With r2SCAN, we obtain for monoclinic GdTa<sub>3</sub>O<sub>9</sub> (P2<sub>1</sub>/m) (remark: the magnetic order is undecided) a magnetization M of 0.0 Bohr magnetons per atom.

Calculations on SrLaFeMoO6 (P21) with r2SCAN+U yield a magnetization M of 0.0 Bohr magnetons per atom.

Calculations on rhombohedral Fe<sub>5</sub>Pt<sub>2</sub> (R-3m) with r2SCAN yield a magnetization M of 2.3 Bohr magnetons per atom.

Calculations on orthorhombic chromium antimonate (P2<sub>1</sub>2<sub>1</sub>2) with r2SCAN+U yield a magnetization M of 0.0 Bohr magnetons per atom.